Calculated properties

Formula & Space group & System & Functional & Result & lab value \\
\hline
Ag2HgGeSeS3 & Cm & - & r2SCAN meta-GGA & ρ_calc 5.77 g/cm^3; signed distance to the hull of all other phases (positive above) 12 meV atom⁻¹; cohesive energy 2.95 eV atom⁻¹ & - \\
epsilon-Ag3Sn & - & - & r2SCAN meta-GGA & ρ_calc 9.74 g/cm^3; signed distance to the hull of all other phases (positive above) 19 meV atom⁻¹; cohesive energy 2.94 eV atom⁻¹; DOS at the Fermi level 0.26 per eV per atom & density = 9.83 g/cm³ (aged filings) \\
MgGeAs2 & I-42d & - & r2SCAN meta-GGA & ρ_calc 4.16 g/cm^3; signed distance to the hull of all other phases (positive above) 7 meV atom⁻¹; cohesive energy 3.19 eV atom⁻¹ & - \\
BaHg2Tl & Fm-3m & non-spin-polarized & r2SCAN meta-GGA & ρ_calc 10.18 g/cm^3; cohesive energy 1.72 eV atom⁻¹; DOS at the Fermi level 0.559 per eV per atom & - \\
thortveitite-type Ca2As2O7 & - & - & r2SCAN+rVV10 & ρ_calc 3.63 g/cm^3; signed distance to the hull of all other phases (positive above) 20 meV atom⁻¹; cohesive energy 5.08 eV atom⁻¹ & - \\
chalcopyrite CdSiAs2 & - & - & r2SCAN meta-GGA & ρ_calc 5.03 g/cm^3; signed distance to the hull of all other phases (positive above) -48 meV atom⁻¹; cohesive energy 3.07 eV atom⁻¹ & density = 5.12 g/cm³ (chalcopyrite, from lattice constants) \\
CsAu3Se2 & P-3m1 & - & rev-vdW-DF2 & ρ_calc 8.10 g/cm^3; signed distance to the hull of all other phases (positive above) -18 meV atom⁻¹ & - \\
rock salt MgS & - & - & r2SCAN+rVV10 & ρ_calc 2.68 g/cm^3; signed distance to the hull of all other phases (positive above) -846 meV atom⁻¹; cohesive energy 4.15 eV atom⁻¹ & density = 2.68 g/cm³ (pycnometry), cohesive energy = 4 eV per atom (from formation heats) \\
In2SbAs & P-4m2 & - & r2SCAN+rVV10 & ρ_calc 5.65 g/cm^3; signed distance to the hull of all other phases (positive above) 23 meV atom⁻¹; cohesive energy 3.05 eV atom⁻¹; DOS at the Fermi level 0.00 per eV per atom & - \\
CdSeO4 & Pmn21 & - & r2SCAN+rVV10 & ρ_calc 5.36 g/cm^3; signed distance to the hull of all other phases (positive above) -30 meV atom⁻¹; cohesive energy 3.60 eV atom⁻¹ & - \\
Sc2HfTiSn2 & P-4m2 & - & r2SCAN meta-GGA & ρ_calc 6.82 g/cm^3; signed distance to the hull of all other phases (positive above) 4 meV atom⁻¹; cohesive energy 4.84 eV atom⁻¹; DOS at the Fermi level 0.60 per eV per atom & - \\
LiIr & P-6m2 & - & r2SCAN meta-GGA & ρ_calc 12.44 g/cm^3; signed distance to the hull of all other phases (positive above) 25 meV atom⁻¹; DOS at the Fermi level 0.543 per eV per atom & - \\